ZnAl4SiAs6 (I-42d, tetragonal) | the study of doping limits (r2SCAN, against HSE06's band edges) | Fermi-level limit for hole doping, measured upward from the top of the valence band: 0.28 eV | n-type doping limit (E_CBM − EF): 0.77 eV | lower of the n-type and p-type doping limits: 0.28 eV
TaFeOsAl (F-43m, cubic) | r²SCAN | computed E_gap: 0.4 eV